DFT results

[GGA-PBEsol] wurtzite GaN doped with 25% B on the cation sites, stress-free, one quasi-random Ga36B12N48 cell, uniform polarization reversal through the layered hexagonal structure (remark: not checked against measurements): switching barrier E_b = 356.0 meV per formula unit, total energy change on polarization reversal with the dopant configuration frozen = -0.4 meV per formula unit
[rev-vdW-DF2] single Ir atom on freestanding 1H-NbS2 monolayer with an S divacancy formed by removing the top and bottom S atoms of one column, where it lands (remark: the same calculation in r2SCAN+rVV10 missed its lab check): out-of-plane distance from the centre plane of the sheet = 1.20 angstrom
[PBEsol on rescaled r2SCAN geometries] PbS (space group Fm-3m), mode I cleavage on (110), cut between atomic planes 2.11 Å apart, with Pb and S outermost on both sides (remark: not checked against measurements; may depend on the slab's thickness): relaxed cleavage energy (sum over both faces, 1×1 cell) = 0.923 J/m2
[transition-state theory on r2SCAN+rVV10] bare Ru(0001) slab, reaction Ru(dmbd)(CO)3 → Ru(dmbd)(CO)2* + CO* (Ru(dmbd)(CO)3 = tricarbonyl(2,3-dimethylbutadiene)ruthenium) at a full inhibitor layer of butanal (bound by butanal → C4H7O* + ½ H2; 3.8 per nm²), 1.57 nm² cell, gas at 10 Pa (remark: not checked against measurements; an unconfirmed saddle; the inhibitors move aside, over an unknown barrier; the product can fall back, so it assumes a further step that takes 1 s; the top may be a constrained point on the way into the layer; with estimated vibrations): log10(r_net / s⁻¹) per site at 150 °C, competing reactions neglected = -11.2, log10(r_net / s⁻¹) per site at 250 °C, competing reactions neglected = -9.6, log10(r_net / s⁻¹) per site at 350 °C, competing reactions neglected = -9.1
[r2SCAN+rVV10] P21/c monoclinic ZrO2 with cation-site Gd (12.5%) and anion-site F (6.25%), stress-free, one quasi-random Zr28Gd4O60F4 cell (remark: not checked against measurements): direction-averaged optical permittivity = 4.66
[HSE06 hybrid DFT] wurtzite GaN (space group P63mc), interstitial H, charge 0, spin 1/2, about C3v symmetry, nucleus: H with 3 Ga at 2.05 Å and 3 N at 2.14 Å, part of the defect and with the most spin (remark: this charge is never the stable one): isotropic ¹H HFCC a_iso = 1179 MHz, ¹H anisotropic hyperfine constant b (A∥ = a + 2b) = 0.78 MHz, net spin within the atom's Voronoi cell = 0.569 electrons, s contribution to the site's PAW-sphere spin magnetisation = 0.309 electrons, PAW-sphere p spin population of the atom = 0.001 electrons
[B2GP-PLYP-D3(BJ)//ωB97X-D3(BJ)] gas-phase dissociative electron attachment e⁻ + Zr(OtBu) → Zr⁻ + OtBu (remark: not checked against measurements; spin-contaminated; an atom's spin-orbit lowering may be too small): E_th (thermochemical, 0 K) = 4.82 eV
[scalar-relativistic r2SCAN] isolated neutral Sc–W atom pair, lowest electronic state found, the interaction energy over the bare nuclei's repulsion (remark: not checked against measurements; lacks spin-orbit coupling, which matters here): screening function φ(1.6 Å) = 0.000307, screening function φ(1.8 Å) = -3e-05, screening function φ(2 Å) = -0.000157
[HSE06-D3//r2SCAN+rVV10] acetone adsorbed on α-quartz SiO2(0001) with 9.7 geminal silanols per nm², coverage 0.70 per nm², intact (remark: the same calculation in r2SCAN+rVV10 missed its lab check): adsorption energy (negative if bound) = -0.56 eV
[B2GP-PLYP-D3(BJ)//ωB97X-D3(BJ)] the gas-phase ion-pair formation e⁻ + CoCp(NH3) → CoCp⁻ + NH3⁺ + e⁻ (remark: not checked against measurements; a structure keeps a stray imaginary mode): E_th (thermochemical, 0 K) = 10.66 eV
[LC-ωPBE-D3(BJ)/SMD//B3LYP-D4] cleavage of the W–O bond by aqueous HF2⁻ in the WO2(OH)-OWO2OH cluster model of WO3, 3 further explicit waters, etchant at 1 mol/L, a path on which the metal first binds the new group (remark: this method missed its lab check; rough, as its top isn't a saddle; the metal has fewer neighbors than in many solids, so may react far more easily than its film; the metal may hold too few waters; ωB97M-V's barriers on metals are below measured ones; forms with a further bridge, which can be much lower, were left out): maximum Gibbs energy rise from the reactants or any minimum to a later transition state at 25 °C = 37.9 kJ mol⁻¹, log₁₀(k_TST/s⁻¹) per bond (25 °C, [etchant] = 1 M) = 6.2
[r2SCAN meta-GGA] antiperovskite Y3TlC (space group Pm-3m), r2SCAN structure (remark: its Fermi surface is small, so slight doping could change this greatly): product of bulk resistivity and electron mean free path, ρ₀λ, for constant mean free path = 375 ×10⁻¹⁶ Ω m²
[HSE06 ΔSCF on r2SCAN+rVV10 geometries] clean amorphous InGaZnO4, C atom (in C5H5; bonded to H and 2 C, and to In of the surface) of reacted MgCp2 (split into C5H5Mg (on O and Zn) and C5H5 (on In)), coverage 0.86 per nm² (remark: not checked against measurements; one small patch, and a learned potential made the glass; other products may be lower): C 1s binding energy shift relative to C bonded to H, 2 C and Mg in gas-phase MgCp2 = -0.14 eV
[CCSD(T)//ωB97X-D3(BJ)] dipolar dissociation (DD) channel e⁻ + TaO2Cl → Cl⁻ + [TaO2]⁺ + e⁻ (gas phase) (remark: not checked against measurements): E_th (thermochemical, 0 K) = 9.57 eV
[r2SCAN+rVV10//rev-vdW-DF2] reaction TaH(Cp)* → TaH* + (Cp)* on Si-terminated TaSi2(10-12) (remark: this method puts whole depositions too far uphill; the surface itself rearranges): energy of reaction with all species adsorbed separately = 2.49 eV
[r2SCAN meta-GGA] beta-Si3N4, Sn_Si, net spin 0 μB at charge 0 and 1 μB at charge -1 (remark: one charge is never the lowest (negative U); from an extrapolated curve; such values missed their lab check): E(q = -1, R_eq of q = 0) − E(q = -1, R_eq of q = -1) = 1.43 eV, Huang–Rhys factor for lattice relaxation after the charge-state change 0 → -1, evaluated in charge state -1 = 52
[r2SCAN+rVV10] hexagonal wurtzite ZnO(0001) surface hydroxylated with 5.6 bridge-bonded OH per nm², reaction OH* + CF3COOH → O2CCF3* + H2O (surface group's replacement), 1.08 nm² cell (remark: not checked against measurements; the polar slab has an unscreened field): reaction energy for the lowest-energy site found, between separated reactants and separated products = -1.37 eV
[r2SCAN meta-GGA] amorphous oxide with a metal composition of In:Ga:Zn = 2:2:1, O atom (bonded to 2 In, 1 Ga and 1 Zn at 1.83 to 2.44 Å), defect-free, quenched sample 1 (remark: such values missed their lab check; a learned potential made the glass): ¹⁷O quadrupolar coupling constant C_Q = 2.89 MHz, quadrupolar asymmetry = 0.45
[r2SCAN+rVV10] hydrogenated amorphous silicon carbide (a-SiC:H, 42 at.% H, Si40C44H60 cell), reaction Si-Si + H2 → Si-H + H-Si of one molecule with one Si-Si bond, at one 2.4 Å bond picked as typical, with the attacked Si bonded to 3 C and 1 Si, and the leaving Si to 1 H, 1 C and 2 Si at angles of 106°, 107° and 115° to the bond (remark: this method missed its lab check on reaction energies; the glass is a bond-switching model): ΔE_rxn (vs. free molecule + empty glass, negative = favourable) = 0.88 eV
[r2SCAN meta-GGA] interstitial B at the coincidence interface of NiAl(110) with bcc Ta(110), one solute atom per 0.70 nm², matched at 2:3 surface cells, rotated by 0°, Ta strained by 0.1% and 0.1% (remark: not checked against measurements; an idealized interface, with no sites tried inside the Ta): segregation energy at the most stable site, relative to an interstitial site in bulk NiAl (negative = favourable) = -4.14 eV
[rev-vdW-DF2//r2SCAN+rVV10] MoF6 adsorbate on a bare m-WO3(001) slab, coverage 0.92 per nm², intact (remark: not checked against measurements): adsorption energy (negative if bound) = -0.46 eV
[ωB97M-V//ωB97X-D3(BJ)] gaseous Y(SiH3)Cl2, name: dichloro(silyl)yttrium: root-mean-square (RMS) radius of the orbital from which the electron is removed in vertical ionization = 1.7 angstrom
[r2SCAN with semicore states] a-In-Ga-O (cation ratio In:Ga = 3:1), O atom (bonded to 3 In at 2.03 to 2.13 Å), defect-free, quenched sample 3 (remark: such values missed their lab check; a learned potential made the glass): ¹⁷O quadrupolar coupling constant C_Q = 4.56 MHz
[r2SCAN ΔSCF] amorphous HfO2 between TaN(001) electrodes, Hf atom (bonded to 7 O at 2.01 to 2.71 Å and 1 N at 2.63 Å; 2.8 Å into the amorphous HfO2 from the electrode's outer plane) in a stack (remark: atoms' shifts narrowly missed their lab check; one small model of the interface; a final state screened by an electron from the metal, up to 1 eV under the poorly screened one; the oxide's binding energies are probably too high): Hf 4f core-level shift relative to the free HfF4 molecule (solid BE from E_F, molecular BE from E_vac) = -7.73 eV